First-principles data

Crystal & System & Functional & Remark & Result \\
\hline
Pca2₁ Hf$_{0.5}$Zr$_{0.5}$O$_2$ with 6.25% Mg on cation sites, compensated by vacancies on 3.12% of O sites & (111) film at -2% biaxial strain, one quasi-random Hf15Zr15Mg2O62 cell, lowest unconstrained path found for polarization reversal in 32 formula units & HSE06 on r2SCAN+rVV10 geometries & - & computed band gap (at the transition state) 5.5 eV \\
Pca2₁ Hf$_{0.5}$Zr$_{0.5}$O$_2$ with 3.12% Be on cation sites, compensated by vacancies on 1.56% of O sites & (111) film at -2% biaxial strain, one quasi-random Zr16Hf15BeO63 cell, uniform polarization reversal with the polar and spacer layers swapping roles & HSE06 on r2SCAN+rVV10 geometries & - & computed band gap (at the transition state) 5.6 eV \\
zinc blende ZnO with Li on 4.17% of the cation sites and Al on 4.17% of the cation sites & stress-free, one quasi-random Zn44Li2Al2O48 cell & HSE06 on r2SCAN+rVV10 geometries & this method missed its lab check & computed band gap (counting any defect levels) 2.4 eV \\
wurtzite AlN co-doped with Ca (12.5% of cation sites) and Sn (12.5% of cation sites) & stress-free, one quasi-random Al36Ca6Sn6N48 cell & HSE06 on r2SCAN+rVV10 geometries & this method missed its lab check & computed band gap (counting any defect levels) 2.3 eV \\
tetragonal (P42/nmc) HfO2 with N on 3.12% of the anion sites and H on 3.12% of the anion sites & stress-free, Hf32O60N2H2 cell & r2SCAN+rVV10 & not checked against measurements & computed band gap (counting any defect levels) 4.4 eV \\
t-Hf$_{0.25}$Zr$_{0.75}$O$_2$:Y (P42/nmc) with 6.25% Y on the cation sublattice and 1.56% charge-compensating V_O on the O sublattice & stress-free, one quasi-random Zr23Hf7Y2O63 cell & LDA & not checked against measurements & computed band gap (counting any defect levels) 4.0 eV \\
perovskite BaTiO3 with 2 Ca for Ba and 2 Zr for Ti in 8 formula units & one quasi-random cell, stress-free, space group Cm & LDA & not checked against measurements & computed band gap 2.3 eV \\
HfO$_2$, polar orthorhombic Pca21 structure, O sublattice 3.12% vacant with no charge compensation & (111) film at 0% biaxial strain, Hf32O62 cell, uniform polarization reversal with the polar and spacer layers swapping roles & HSE06 on r2SCAN+rVV10 geometries & another path to the same state is lower & computed band gap (at the transition state) 2.4 eV \\
Pca2₁ ZrO$_2$ with 6.25% Mg on cation sites, compensated by vacancies on 3.12% of O sites & (001) film at 0% biaxial strain, one quasi-random Zr30Mg2O62 cell, uniform polarization reversal through the tetragonal structure & HSE06 on r2SCAN+rVV10 geometries & the polar phase is strongly distorted & computed band gap (at the transition state) 5.4 eV \\
La,Sc-codoped polar orthorhombic (Pca2_1) ZrO$_2$ with La on 6.25% and Sc on 6.25% of the cation sites and compensating vacancies on 3.12% of the O sites & stress-free, one quasi-random Zr28La2Sc2O62 cell & HSE06 & not checked against measurements; a more distorted form of the stress-free polar phase is lower & computed band gap (counting any defect levels) 5.0 eV \\
Pca2₁ HfO$_2$ with 12.5% Y on cation sites, compensated by vacancies on 3.12% of O sites & (111) film at 0% biaxial strain, one quasi-random Hf28Y4O62 cell, lowest unconstrained path found for polarization reversal in 32 formula units & HSE06 on r2SCAN+rVV10 geometries & - & computed band gap (at the transition state) 5.7 eV \\
polar orthorhombic (Pca21) HfO2 with Ca on 3.12% of the cation sites and Mo on 3.12% of the cation sites & stress-free, one quasi-random Hf30CaMoO64 cell & HSE06 & not checked against measurements & computed band gap (counting any defect levels) 3.3 eV \\
Pca2₁ ZrO$_2$ with 12.5% Sc on cation sites, compensated by vacancies on 3.12% of O sites & (001) film at 0% biaxial strain, one quasi-random Zr28Sc4O62 cell, lowest unconstrained path found for polarization reversal in 32 formula units & HSE06 on r2SCAN+rVV10 geometries & - & computed band gap (at the transition state) 5.4 eV \\
Y-doped antipolar orthorhombic Pbca HfO$_2$ with 6.25% Y on the cation sites and 1.56% charge-compensating O vacancies on the O sites & clamped to the polar phase's (001) plane at -3% biaxial strain, in its own lowest orientation, one quasi-random Hf30Y2O63 cell & PBEsol & not checked against measurements & computed band gap (counting any defect levels) 3.8 eV \\
ZnO:Li,Sc (16.7 and 16.7 cat%, respectively), layered hexagonal structure with the layers fixed flat & stress-free, one quasi-random Zn32Li8Sc8O48 cell & HSE06 on r2SCAN+rVV10 geometries & this method missed its lab check & computed band gap (counting any defect levels) 2.7 eV \\
antipolar orthorhombic (Pbca) HfO$_2$ doped with 6.25 cat.% Ti & clamped to the polar phase's (001) plane at 0% biaxial strain, in its own lowest orientation, one quasi-random Hf30Ti2O64 cell & HSE06 on r2SCAN+rVV10 geometries & not checked against measurements & computed band gap (counting any defect levels) 4.7 eV \\
perovskite-type CaTiO$_3$ in which lanthanum replaces 4 of the calcium atoms and scandium replaces 4 of the titanium atoms in 8 formula units & one quasi-random cell, stress-free, space group P1 & PBEsol & not checked against measurements & computed band gap 2.5 eV \\
tetragonal (P42/nmc) Hf0.75Zr0.25O2 with Sr on 3.12% of the cation sites and compensating vacancies on 1.56% of the O sites & stress-free, one quasi-random Hf23Zr8SrO63 cell & HSE06 on r2SCAN+rVV10 geometries & not checked against measurements; the tetragonal cell is distorted, and is tetragonal only on average & computed band gap (counting any defect levels) 5.7 eV \\
rocksalt-structured GaN with 16.7% of its cation sites taken by Ca and 16.7% by Sn & stress-free, one quasi-random Ga32Ca8Sn8N48 cell & HSE06 on r2SCAN+rVV10 geometries & this method missed its lab check & computed band gap (counting any defect levels) 2.0 eV \\
wurtzite AlN co-doped with Zn (25% of cation sites) and Mo (8.33% of cation sites) & stress-free, one quasi-random Al32Zn12Mo4N48 cell, lowest unconstrained path found for polarization reversal in 48 formula units & HSE06 on r2SCAN+rVV10 geometries & an electronic state is unsure; a structure has almost no gap, so the k-mesh may be too coarse & computed band gap (at the transition state) 0.7 eV \\
WSe$_2$, 6 layers, stacking sequence AbA/BcB/CaC/AbA/CaC/BcB & sites lettered from the bottom, anions in capitals & HSE06 on r2SCAN+rVV10 geometries & not checked against measurements & computed band gap 1.6 eV \\
La-doped antipolar orthorhombic Pbca HfO$_2$ with 12.5% La on the cation sites and 3.12% charge-compensating O vacancies on the O sites & clamped to the polar phase's (111) plane at 0% biaxial strain, in its own lowest orientation, one quasi-random Hf28La4O62 cell & HSE06 on r2SCAN+rVV10 geometries & not checked against measurements & computed band gap (counting any defect levels) 5.5 eV \\
GaN:Be,Zr (8.33 and 8.33 cat%, respectively), layered hexagonal structure with the layers fixed flat & stress-free, one quasi-random Ga40Be4Zr4N48 cell & LDA & the same calculation in HSE06 missed its lab check & computed band gap (counting any defect levels) 1.6 eV \\
Er-doped antipolar orthorhombic Pbca Hf$_{0.5}$Zr$_{0.5}$O$_2$ with 6.25% Er on the cation sites and 1.56% charge-compensating O vacancies on the O sites & clamped to the polar phase's (001) plane at 0% biaxial strain, in its own lowest orientation, one quasi-random Hf15Zr15Er2O63 cell & HSE06 on r2SCAN+rVV10 geometries & not checked against measurements; 4f levels left out & computed band gap (counting any defect levels) 5.0 eV \\